Relaxed structures from a DFT study of interstitial H near the interface of SiO2 on the polar faces of Al0.25Ga0.75N

They can include metastable forms and reference structures, such as a clean host or a free molecule. Learned potentials proposed many of the starting structures, and made any amorphous part.

A periodic cell (Al20Ga59H6N75O73Si33), relaxed in r2SCAN:
266
Lattice="11.4786 0 0 -0.4415 11.4701 0 0.8757 -0.6175 24.9292" pbc="T T T"
N 8.502 7.171 0.447
N 2.293 8.844 0.448
N 4.613 11.057 0.582
N 9.399 4.153 0.672
N 6.24 4.893 0.747
N 3.289 5.716 0.707
N 0.161 6.448 0.688
N 5.422 7.924 0.672
N 1.021 3.388 0.837
N 10.746 9.565 0.828
N 7.781 10.31 0.815
N 1.868 0.414 0.851
N 10.363 1.13 0.919
N 7.219 1.895 0.865
N 4.119 2.693 0.96
Ga 8.031 5.409 1.242
Ga 10.286 7.712 1.215
Ga 4.089 9.292 1.216
Ga 6.789 0.074 1.342
Ga 3.727 0.843 1.313
Ga 11.147 4.699 1.327
Ga 1.915 7.031 1.265
Ga 7.221 8.502 1.286
Al 1.038 10.069 1.281
Ga 9.004 2.389 1.402
Ga 2.77 3.973 1.419
Al 5.011 6.169 1.37
Al 9.474 10.85 1.429
Al 0.582 1.65 1.456
Ga 5.901 3.161 1.494
N 8.012 5.44 3.227
N 1.95 7.009 3.245
N 10.252 7.715 3.193
N 7.139 8.474 3.235
N 4.082 9.217 3.207
N 1.074 9.979 3.194
N 6.752 0.074 3.288
N 3.696 0.842 3.283
N 0.603 1.632 3.318
N 8.953 2.392 3.342
N 2.779 3.991 3.347
N 11.146 4.681 3.269
N 4.982 6.21 3.265
N 9.423 10.785 3.3
N 5.883 3.194 3.404
Ga 1.919 0.316 3.891
Ga 10.301 1.112 3.932
Ga 4.089 2.646 3.937
Ga 1.005 3.426 3.941
Ga 9.367 4.198 3.913
Al 6.291 4.965 3.908
Al 3.235 5.739 3.898
Ga 0.138 6.473 3.862
Ga 8.492 7.212 3.877
Al 5.399 7.98 3.853
Al 2.354 8.757 3.874
Ga 10.758 9.491 3.863
Ga 7.639 10.262 3.907
Ga 4.548 11.01 3.911
Ga 7.184 1.86 3.957
N 1.888 0.317 5.84
N 6.276 4.955 5.799
N 3.187 5.742 5.791
N 0.146 6.434 5.83
N 8.484 7.227 5.826
N 5.372 8.018 5.759
N 2.361 8.736 5.794
N 10.737 9.49 5.814
N 10.283 1.091 5.867
N 7.149 1.818 5.888
N 4.059 2.634 5.872
N 0.953 3.428 5.867
N 9.401 4.193 5.857
N 7.588 10.294 5.862
N 4.557 10.994 5.873
Ga 8.937 2.374 6.449
Al 11.141 4.68 6.439
Al 1.89 6.978 6.401
Ga 10.262 7.714 6.449
Al 4.093 9.241 6.448
Al 6.722 0.067 6.474
Ga 3.657 0.824 6.476
Ga 0.574 1.616 6.486
Ga 5.845 3.162 6.466
Ga 2.732 3.951 6.462
Ga 8.032 5.442 6.489
Ga 4.957 6.236 6.486
Ga 7.135 8.489 6.475
Ga 1.013 10.004 6.482
Ga 9.394 10.757 6.451
N 11.125 4.648 8.315
N 1.886 6.967 8.279
N 6.706 0.078 8.366
N 3.61 0.859 8.426
N 0.592 1.574 8.437
N 8.919 2.346 8.368
N 5.788 3.182 8.412
N 2.738 3.909 8.398
N 7.963 5.407 8.434
N 10.217 7.711 8.398
N 7.09 8.458 8.432
N 4.119 9.214 8.355
N 9.391 10.729 8.396
N 4.988 6.234 8.461
N 0.993 10.053 8.476
Al 4.037 2.653 8.942
Ga 0.121 6.436 8.926
Al 1.898 0.354 9.039
Ga 10.254 1.069 8.981
Ga 7.139 1.879 9.008
Ga 9.358 4.14 8.983
Ga 2.345 8.712 8.987
Ga 7.597 10.256 8.996
Ga 4.502 11.016 9.031
Ga 0.957 3.404 9.066
Al 6.226 4.915 9.064
Ga 3.184 5.698 9.05
Ga 8.442 7.195 9.072
Al 5.376 7.993 9.119
Ga 10.685 9.454 9.077
N 3.978 2.681 10.783
N 0.175 6.432 10.807
N 10.243 1.062 10.89
N 9.333 4.061 10.885
N 2.335 8.702 10.929
N 7.632 10.259 10.91
N 1.9 0.361 10.993
N 7.17 1.879 10.966
N 0.875 3.351 11.044
N 6.175 4.869 10.977
N 3.122 5.726 10.986
N 8.427 7.163 11.03
N 4.484 11 11
N 5.329 8.063 11.079
N 10.69 9.392 11.188
Ga 1.027 9.995 11.362
Ga 6.725 0.076 11.521
Ga 3.744 0.951 11.542
Al 0.489 1.554 11.548
Al 8.935 2.339 11.523
Ga 5.722 3.042 11.54
Ga 2.683 3.917 11.65
Ga 11.035 4.726 11.552
Ga 7.985 5.315 11.569
Al 1.815 6.96 11.572
Ga 9.366 10.77 11.553
Ga 4.895 6.203 11.667
Ga 10.24 7.403 11.675
Ga 7.165 8.51 11.681
Al 3.965 9.302 11.72
O 10.314 5.851 12.933
O 4.939 1.841 13.025
H 1.56 7.069 13.131
O 11.715 1.084 13.195
O 9.227 2.16 13.221
H 2.737 3.764 13.171
O 6.95 -0.11 13.294
O 7.992 4.939 13.319
O 3.306 9.601 13.35
O 7.644 8.932 13.429
O 4.978 6.196 13.478
O 9.146 11.082 13.682
Si 10.278 1.169 13.913
Si 7.587 10.431 14.015
Si 9.253 5.227 14.291
Si 5.117 1.947 14.66
O 10.489 4.233 14.788
O 6.393 2.924 14.911
Si 4.267 6.277 14.9
O 9.393 6.834 14.892
Si 3.383 9.109 14.898
O 3.247 7.52 15.028
O 3.286 5.021 15.165
O 3.717 2.471 15.277
O 10.57 1.639 15.43
O 4.869 9.456 15.421
O 5.365 0.581 15.456
O 1.234 3.269 15.642
O 7.206 10.585 15.588
O 8.246 4.813 15.699
Si 11.111 3.146 15.806
Si 2.789 3.656 15.844
O 2.249 9.702 15.933
Si 5.635 10.731 16.02
Si 7.253 3.615 16.096
O 5.41 6.44 16.081
Si 9.277 7.311 16.351
O 9.062 8.849 16.577
O 11.313 10.104 16.792
O 8.126 2.542 16.972
O 6.171 4.188 17.172
Si 1.336 9.608 17.265
O 10.64 3.335 17.358
O 2.999 3.855 17.422
Si 5.85 5.738 17.464
Si 9.878 9.925 17.514
O 9.723 6.473 17.602
O 5.453 10.677 17.604
O 9.369 -0.295 17.849
O 1.254 8.104 17.943
Si 9.22 3.021 18.082
O 7.194 6.445 18.135
O 1.833 10.657 18.407
O 4.637 5.753 18.523
Si 3.368 4.747 18.698
Si 8.637 5.961 18.745
O 8.744 4.372 18.866
O 10.197 9.227 18.93
O 2.132 5.742 19.035
Si 5.742 -0.308 19.125
O 4.777 1.004 19.211
O 9.29 1.879 19.224
Si 8.796 0.343 19.266
Si 1.586 7.238 19.314
O 7.226 0.201 19.51
O 3.761 3.612 19.777
Si 2.022 -0.174 19.886
O 2.347 1.406 19.947
O 4.765 9.831 19.927
Si 3.851 2.031 20.09
O 9.068 6.699 20.108
O 2.718 8.099 20.078
O 11.733 6.953 20.235
O 11.996 -0.473 20.37
Si 10.282 10.017 20.357
O 9.457 -0.477 20.498
Si 3.517 9.298 20.828
Si 10.335 7.202 21.016
O 2.541 10.584 20.968
O 10.293 8.782 21.37
O 4.487 2.039 21.565
O 5.824 -0.213 22.118
O 3.76 8.739 22.341
O 10.11 6.454 22.466
Si 5.297 1.199 22.651
O 5.379 4.194 23.232
O 1.619 7.311 23.197
O 6.227 8.639 23.151
O 11.491 4.303 23.277
O 2.777 4.696 23.316
O 10.211 1.937 23.352
O 8.801 4.137 23.367
O 7.421 6.265 23.363
O 1.55 0.89 23.48
O 6.495 1.943 23.454
O 4.7 6.612 23.521
O 8.809 8.333 23.509
Ga 6.026 10.367 23.544
O 8.212 -0.561 23.556
Si 8.987 6.74 23.621
Si 2.726 8.401 23.568
O 10.344 10.375 23.59
O 4.128 0.673 23.726
Ga 7.045 3.738 23.745
Ga 1.226 5.579 23.671
O 1.986 9.866 23.66
Si 10.223 3.477 23.785
Si 4.222 5.077 23.836
Si 6.17 7.235 23.826
Ga 11.283 0.613 23.874
Si 2.716 -0.049 24.017
Si 8.879 9.857 23.974
H 1.927 2.75 24.741
H 11.569 9.049 24.737
H 8.046 1.256 24.769
H 5.089 2.124 24.879

A periodic cell (Al40Ga118H13N150O146Si66, charge +1), relaxed in HSE06:
533
Lattice="11.0371 11.4701 0 -11.9201 11.4701 0 0.8757 -0.6175 24.9292" pbc="T T T"
N -2.981 7.176 0.496
N -9.175 8.835 0.456
N 2.301 8.835 0.458
N -3.424 18.647 0.494
N -6.852 11.06 0.6
N 4.625 11.06 0.601
N -2.073 4.155 0.697
N 3.296 5.713 0.733
N 0.164 6.442 0.724
N -6.054 7.93 0.699
N 5.423 7.93 0.7
N -2.515 15.625 0.695
N 2.856 17.183 0.729
N -0.277 17.912 0.718
N -5.679 16.36 0.755
N 5.8 16.36 0.756
N -1.105 1.132 0.942
N 1.036 3.391 0.865
N -0.72 9.562 0.857
N -3.692 10.318 0.858
N 7.786 10.318 0.857
N -10.035 11.882 0.879
N 1.443 11.881 0.88
N -1.547 12.601 0.943
N -4.694 13.372 0.881
N 6.785 13.372 0.881
N 0.595 14.86 0.861
N -1.161 21.032 0.854
N -7.784 14.161 0.964
N 3.695 14.161 0.964
Ga -1.182 7.711 1.242
Ga -7.383 9.298 1.224
Ga 4.095 9.297 1.224
Ga -1.624 19.181 1.238
Ga -3.448 5.405 1.258
Ga 1.925 7.03 1.279
Ga -4.257 8.509 1.315
Ga 7.222 8.509 1.313
Al -10.423 10.062 1.287
Al 1.056 10.062 1.292
Ga -8.172 12.315 1.322
Ga 3.306 12.315 1.323
Ga -0.764 16.166 1.347
Ga -3.889 16.876 1.255
Ga 1.482 18.501 1.274
Ga -2.465 2.391 1.416
Ga 2.79 3.97 1.437
Ga -0.322 4.695 1.352
Al 5.022 6.17 1.384
Al -1.989 10.853 1.447
Al 9.489 10.853 1.443
Ga -5.125 11.552 1.36
Ga 6.354 11.552 1.359
Ga -2.907 13.862 1.415
Ga 2.348 15.44 1.433
Al 4.579 17.641 1.383
Al 0.595 1.652 1.467
Al 0.153 13.122 1.467
Ga -6.009 14.638 1.509
Ga 5.469 14.638 1.51
N -3.441 5.451 3.249
N -1.202 7.72 3.222
N -7.369 9.227 3.226
N 4.108 9.227 3.227
N 1.105 9.982 3.21
N -3.883 16.921 3.245
N -1.644 19.191 3.217
N 0.664 21.452 3.206
N 0.63 1.644 3.33
N -0.307 4.692 3.298
N 5.008 6.219 3.285
N 1.974 7.014 3.266
N -4.316 8.484 3.264
N 7.162 8.484 3.261
N -2.032 10.794 3.32
N 9.447 10.794 3.316
N -5.143 11.558 3.31
N 6.335 11.559 3.309
N -8.19 12.325 3.294
N 3.288 12.325 3.295
N 0.188 13.114 3.329
N -0.749 16.161 3.292
N 4.567 17.689 3.284
N 1.533 18.484 3.261
N 2.81 3.998 3.371
N -2.944 13.876 3.358
N 8.535 13.877 3.359
N -6.008 14.676 3.42
N 5.47 14.676 3.421
N 2.368 15.468 3.367
Ga 1.033 3.437 3.95
Ga -2.085 4.211 3.929
Al 3.265 5.751 3.913
Ga 0.168 6.483 3.88
Ga -2.963 7.223 3.897
Al -6.053 7.989 3.866
Al 5.427 7.989 3.866
Al 2.388 8.759 3.888
Ga -0.694 9.501 3.865
Ga -3.816 10.274 3.918
Ga 7.663 10.274 3.916
Ga -6.902 11.02 3.921
Ga 4.577 11.02 3.92
Ga -9.966 11.797 3.877
Ga 1.511 11.798 3.878
Ga -1.594 12.595 3.93
Ga 9.885 12.593 3.929
Ga -7.794 14.125 3.949
Ga 3.682 14.126 3.948
Ga 0.59 14.908 3.947
Ga -2.527 15.682 3.926
Al -5.596 16.447 3.922
Al 5.88 16.447 3.922
Al 2.822 17.221 3.91
Ga -0.275 17.953 3.875
Ga -3.404 18.692 3.894
Al 1.945 20.229 3.884
Ga -1.135 20.97 3.861
Ga -4.707 13.343 3.971
Ga 6.771 13.343 3.97
N 3.236 5.759 5.818
N -6.06 8.028 5.779
N 5.42 8.028 5.778
N 2.407 8.74 5.818
N -0.702 9.512 5.817
N -9.978 11.811 5.824
N 1.499 11.811 5.825
N -5.591 16.445 5.818
N 5.885 16.445 5.819
N 2.793 17.228 5.814
N -3.394 18.718 5.848
N 1.966 20.21 5.812
N -1.142 20.983 5.811
N 0.998 3.445 5.883
N -2.035 4.217 5.879
N 0.189 6.455 5.859
N -2.952 7.248 5.853
N -3.853 10.309 5.878
N 7.626 10.31 5.875
N -6.877 11.009 5.887
N 4.601 11.01 5.886
N -1.599 12.583 5.867
N 9.881 12.583 5.865
N -4.726 13.31 5.907
N 6.753 13.311 5.906
N -7.802 14.12 5.889
N 3.674 14.121 5.889
N 0.555 14.916 5.878
N -2.477 15.686 5.874
N -0.253 17.923 5.851
Ga 2.786 3.959 6.448
Al 1.932 6.984 6.424
Al -7.333 9.255 6.446
Al 4.149 9.256 6.445
Ga 1.058 10.035 6.448
Ga -2.045 10.783 6.445
Ga 9.435 10.781 6.443
Al -0.735 16.168 6.449
Al 1.487 18.454 6.418
Ga 0.617 21.502 6.448
Ga 0.62 1.621 6.465
Al -0.292 4.698 6.45
Ga -3.399 5.466 6.511
Ga 5.018 6.25 6.495
Ga -1.173 7.745 6.458
Ga -4.303 8.509 6.493
Ga 7.179 8.508 6.491
Al -5.152 11.558 6.481
Al 6.327 11.558 6.479
Ga -8.218 12.311 6.474
Ga 3.26 12.312 6.473
Ga 0.177 13.095 6.466
Ga -2.936 13.87 6.453
Ga 8.543 13.866 6.451
Ga -6.019 14.659 6.484
Ga 5.457 14.658 6.481
Ga 2.34 15.431 6.451
Ga -3.837 16.936 6.513
Ga 4.57 17.721 6.494
Ga -1.614 19.214 6.454
N -0.291 4.671 8.341
N 1.934 6.963 8.337
N -0.735 16.138 8.335
N 1.49 18.433 8.324
N 0.652 1.577 8.412
N 2.817 3.919 8.385
N -1.2 7.771 8.415
N -7.296 9.231 8.361
N 4.186 9.233 8.36
N -10.41 10.094 8.415
N 1.067 10.096 8.419
N -2.038 10.768 8.386
N 9.442 10.77 8.383
N -5.156 11.577 8.38
N 6.322 11.581 8.377
N -8.245 12.355 8.432
N 3.232 12.355 8.431
N 0.209 13.05 8.412
N -2.941 13.856 8.374
N 8.539 13.855 8.374
N -6.05 14.699 8.441
N 5.425 14.698 8.438
N 2.37 15.391 8.387
N -1.642 19.242 8.402
N -3.445 5.447 8.469
N 5.069 6.249 8.491
N -4.342 8.481 8.464
N 7.138 8.484 8.458
N -3.881 16.916 8.467
N 4.619 17.72 8.491
Ga 0.122 6.465 8.928
Ga 2.391 8.771 8.901
Al -7.797 14.146 8.932
Al 3.675 14.148 8.929
Ga -0.324 17.934 8.93
Ga 1.943 20.232 8.904
Ga 1.043 3.387 9.017
Ga -2.065 4.166 8.996
Ga 3.292 5.679 9.017
Ga -3.819 10.284 8.995
Ga 7.66 10.284 8.99
Ga -6.915 11.04 9.015
Ga 4.566 11.043 9.014
Al -9.962 11.838 9.034
Al 1.515 11.844 9.034
Ga -1.608 12.577 8.963
Ga 9.872 12.572 8.964
Ga -4.709 13.381 9.015
Ga 6.768 13.381 9.013
Ga 0.592 14.864 9.028
Ga -2.502 15.637 9.012
Ga 2.836 17.155 9.021
Ga -2.968 7.24 9.094
Al -6.056 8.008 9.144
Al 5.43 8.009 9.144
Ga -0.698 9.543 9.062
Al -5.594 16.423 9.13
Al 5.871 16.422 9.12
Ga -3.403 18.712 9.099
Ga -1.14 21.006 9.064
N 2.367 8.699 10.839
N -7.83 14.194 10.772
N 3.644 14.194 10.767
N 1.922 20.16 10.841
N -2.046 4.115 10.913
N 0.166 6.494 10.875
N -3.78 10.287 10.916
N 7.695 10.297 10.909
N -1.618 12.587 10.868
N 9.861 12.592 10.874
N -2.485 15.575 10.923
N -0.286 17.959 10.855
N 0.999 3.311 10.966
N 3.215 5.722 11.002
N -6.947 11.02 11.006
N 4.534 11.025 11.007
N -9.929 11.856 10.989
N 1.546 11.858 10.989
N -4.663 13.381 10.967
N 6.819 13.391 10.967
N 0.551 14.78 10.976
N 2.763 17.195 11.008
N -3.383 18.715 11.041
Al 1.9 6.961 11.129
N -2.94 7.236 11.053
N -6.13 8.079 11.144
N 5.35 8.081 11.14
N -0.649 9.574 11.082
N -5.602 16.401 11.094
N 5.862 16.401 11.085
N -1.092 21.051 11.067
Al 1.434 18.425 11.155
Al 0.556 1.541 11.542
Ga -0.272 4.666 11.468
Ga -10.303 10.046 11.548
Ga -2.046 10.839 11.526
Ga 9.434 10.832 11.517
Ga -5.128 11.582 11.508
Ga 6.354 11.585 11.507
Ga -8.12 12.465 11.474
Ga 3.356 12.467 11.472
Al 0.106 13.014 11.547
Al -2.897 13.841 11.542
Al 8.586 13.845 11.533
Ga -0.722 16.145 11.515
Ga 2.759 3.893 11.635
Ga -3.34 5.394 11.619
Al 3.952 9.335 11.647
Ga 1.186 10.055 11.551
Ga 5.374 14.547 11.563
Ga -6.095 14.551 11.571
Ga 2.305 15.363 11.639
Ga -1.146 7.745 11.674
Ga -4.264 8.547 11.683
Ga 7.226 8.548 11.678
Al -7.538 9.335 11.652
Ga -3.756 16.878 11.657
Ga -1.586 19.208 11.732
Ga 4.982 6.219 11.792
Ga 4.523 17.689 11.792
O -6.836 13.467 13.03
O 4.63 13.469 13.028
O -8.785 9.712 13.106
O 2.699 9.718 13.106
O 0.251 0.981 13.17
O -2.113 2.221 13.235
H 2.784 3.795 13.161
O -0.167 5.091 13.242
H -0.932 7.898 13.228
O -0.21 12.415 13.161
O -2.61 13.599 13.233
H 2.369 15.255 13.162
H -1.375 19.325 13.25
O -4.995 11.362 13.274
O 6.498 11.428 13.28
O -0.542 16.617 13.252
O -2.865 5.196 13.374
O 7.548 8.952 13.438
O -3.228 16.726 13.374
O -3.899 8.904 13.454
O 4.973 6.062 13.621
O 4.543 17.533 13.624
O -2.396 11.043 13.731
O 9.079 11.097 13.712
Si -1.622 12.556 13.944
Si 9.87 12.589 13.931
Si -3.974 10.404 14.03
Si 7.504 10.441 14.025
Si -1.476 5.077 14.122
Si -1.841 16.708 14.184
H -1.341 7.354 14.524
Si -6.713 13.744 14.639
Si 4.743 13.728 14.638
O 3.256 7.684 14.661
Si -8.476 9.274 14.69
Si 3.011 9.267 14.684
O 2.837 19.165 14.674
O -5.548 14.89 14.786
O 5.922 14.867 14.804
O -7.095 10.049 14.927
O 4.396 10.026 14.935
Si 4.143 6.353 14.968
Si 3.697 17.82 14.964
O -1.478 6.563 15.102
O -8.194 14.17 15.143
O 3.275 14.172 15.146
O 3.004 5.216 15.238
O -1.757 15.469 15.214
O 2.56 16.686 15.222
O -1.834 18.016 15.174
O -1.32 4.083 15.347
O -0.859 1.503 15.47
O -4.558 10.463 15.549
O 6.929 10.496 15.548
O -6.298 12.485 15.549
O -1.285 12.929 15.477
O 5.15 12.474 15.554
O 1.151 3.256 15.693
O 0.714 14.705 15.7
Si 2.701 3.741 15.824
O -9.607 9.55 15.812
O 1.868 9.54 15.802
Si 2.245 15.216 15.821
O -3.739 5.554 15.871
Si -6.101 10.918 15.853
Si 5.381 10.911 15.86
O -4.172 17.052 15.899
Si -0.395 2.954 16.049
Si -0.854 14.421 16.007
Si -4.801 15.541 16.077
Si 6.657 15.498 16.098
O -6.424 6.539 16.337
O 5.046 6.566 16.335
Si -2.647 6.656 16.343
Si -2.977 18.128 16.292
O -2.846 8.255 16.503
O 8.636 8.253 16.532
O -0.57 9.601 16.626
O -3.783 14.476 16.741
O -1.008 21.123 16.655
O 7.708 14.469 16.754
Si 0.969 9.381 17.156
O -5.991 15.733 17.162
O 5.498 15.718 17.198
Si 0.521 20.862 17.163
O 2.978 3.775 17.391
Si -2.009 9.395 17.359
Si 9.468 9.38 17.362
O -6.571 10.575 17.351
O 4.915 10.57 17.358
O 2.557 15.277 17.382
O -0.847 3.027 17.609
O -2.872 10.735 17.627
O 8.601 10.727 17.646
O -1.299 14.52 17.571
Si 5.589 5.759 17.671
O -2.013 6.143 17.72
Si 5.137 17.219 17.682
O -2.46 17.634 17.745
O 1.074 7.925 17.906
O 0.634 19.407 17.915
Si -2.406 2.936 18.099
Si -2.852 14.433 18.076
O -10.049 10.538 18.229
O 1.412 10.533 18.217
O -4.535 6.276 18.459
O 6.916 6.272 18.499
Si 3.13 4.6 18.749
O 4.38 5.632 18.726
O -1.616 8.898 18.844
Si 2.686 16.076 18.756
O 3.955 17.098 18.757
Si -3.044 5.755 18.936
Si -6.547 11.012 18.907
Si 4.935 11.006 18.914
O -3.036 13.05 18.869
O 8.43 13.037 18.893
Si -3.494 17.24 18.928
O -2.042 20.373 18.857
O 1.82 5.528 18.961
Si -3.452 11.507 18.963
Si 8.027 11.483 18.981
O 1.387 17.011 18.968
O -2.89 4.15 19.074
O -7.43 12.359 19.111
O 4.048 12.353 19.11
O -3.341 15.627 19.069
O -5.02 11.396 19.176
O 6.458 11.388 19.201
Si 1.387 7.053 19.271
Si 0.939 18.535 19.275
O 3.389 3.424 19.81
O -7.03 9.727 19.788
O 4.442 9.723 19.791
Si -10.234 11.091 19.756
Si 1.239 11.085 19.75
O 2.938 14.887 19.803
O 2.106 1.167 19.965
O 2.615 7.793 20.003
O 1.664 12.626 19.962
O 2.169 19.274 20.01
Si -8.332 13.317 20.079
Si 3.144 13.311 20.076
Si -1.528 9.833 20.183
Si 9.963 9.83 20.192
O -0.296 10.861 20.16
O 11.192 10.866 20.176
O -2.558 6.493 20.27
O 0.099 6.884 20.262
O -2.822 10.772 20.262
O 8.664 10.768 20.285
O -3.012 17.959 20.285
O -0.343 18.351 20.27
Si -8.209 9.099 20.716
Si 3.266 9.089 20.715
O 2.126 10.232 20.788
O -9.337 10.252 20.8
Si -1.283 7.119 21.06
Si -1.732 18.586 21.057
O -1.43 8.711 21.315
O -1.862 20.179 21.327
O -7.573 13.355 21.498
O 3.903 13.354 21.495
O -6.122 11.219 22.104
O 5.349 11.217 22.106
O 3.633 8.647 22.236
O -7.838 8.655 22.238
O -1.388 6.457 22.559
Si -6.671 12.632 22.601
Si 4.804 12.632 22.601
O -1.826 17.928 22.564
O 5.362 4.205 23.238
O -5.326 8.638 23.178
O 6.143 8.637 23.18
O 4.924 15.678 23.233
O -0.001 4.294 23.3
O 1.562 7.311 23.264
O -0.438 15.758 23.299
O 1.127 18.781 23.26
O -1.261 1.924 23.392
O -2.693 4.104 23.399
O 2.766 4.702 23.359
O -4.075 6.26 23.408
O 7.401 6.258 23.409
O -5.483 13.417 23.378
O -1.705 13.392 23.391
O 5.993 13.417 23.376
O -3.134 15.574 23.399
O 2.326 16.174 23.354
O 1.555 0.873 23.523
Ga -5.451 10.376 23.54
Ga 6.026 10.375 23.54
O 1.111 12.34 23.522
O 4.679 6.616 23.561
O -2.735 8.331 23.577
O 8.734 8.331 23.578
Si 2.708 8.375 23.562
O -1.136 10.347 23.641
O 10.341 10.348 23.644
O -3.707 10.905 23.591
O 7.769 10.906 23.592
O 4.24 18.087 23.559
Si 2.27 19.847 23.559
Ga 1.206 5.569 23.7
Si -2.521 6.745 23.687
O -9.452 9.863 23.686
O 2.028 9.863 23.684
O -7.787 12.129 23.742
O 3.687 12.134 23.743
Ga -4.897 15.19 23.733
Ga 6.581 15.188 23.735
Ga 0.764 17.04 23.692
Si -2.963 18.216 23.684
Si -1.263 3.466 23.81
Si -1.704 14.935 23.808
Ga -0.192 0.592 23.891
Si 4.214 5.079 23.861
Si -5.324 7.238 23.854
Si 6.153 7.236 23.854
Ga -0.635 12.062 23.893
Si 3.773 16.551 23.858
Si -2.606 9.854 24.02
Si 8.87 9.854 24.019
Si -9.193 11.414 24.051
Si 2.285 11.414 24.052
H 1.94 2.754 24.771
H 0.101 9.044 24.768
H -3.855 12.724 24.787
H 7.624 12.724 24.787
H 1.498 14.223 24.767
H -0.34 20.514 24.764
H -6.815 13.581 24.881
H 4.665 13.578 24.88
